Formula  Method  Remark  Eb for penetration through the sheet, from the most stable site [eV]
one Zr atom on suspended single-layer 1H-MoSe₂ with two adjacent Se2 double vacancies, each an empty column  rev-vdW-DF2 on r2SCAN+rVV10 geometries  not checked against measurements; leaving the opening costs more; at its deepest site the atom has taken the place of one Mo, which it pushed off  0.76
one Mo atom on suspended single-layer 1H-MoS₂ with two adjacent S2 double vacancies, each an empty column  rev-vdW-DF2 on r2SCAN+rVV10 geometries  not checked against measurements; leaving the opening costs more  1.77
single Nb atom on suspended single-layer 1T-SnS₂ with one V_S in the top face  HSE06+rVV10 on r2SCAN+rVV10 geometries  not checked against measurements; may not be converged  2.85
Sb (single atom) / free-standing pristine 1L 1T-ZrS₂  HSE06+rVV10 on r2SCAN+rVV10 geometries  not checked against measurements  2.85